Crystal; Symmetry; Case; Theory; Remark; Result
Ta3NbW2Ag2; Pmm2; at 12 GPa; r2SCAN+SOC; -; computed band gap Eg 0.00 eV
AlGaCo₄Ti₂; P4/mmm; -; MACE-MPA-0 (machine-learned potential); -; lowest optical-branch frequency at the BZ center (negative for an imaginary mode) 156.0 cm-1
Ga₃B₃As₄Sb₂; P3m1; -; PBEsol; doubtful: two programs disagree under PBEsol; cell volume per atom 19.6 Å^3/atom
CsRbOsCl4Br2; I-4m2; -; PBEsol; -; "mass density 4.484 g/cm^3; average nearest-neighbour interatomic distance 2.641 Å; unit-cell parameter a 7.259 Å; unit cell dimension c 9.982 Å; average distance from the Os site to its 6 nearest neighbors 2.378 Å"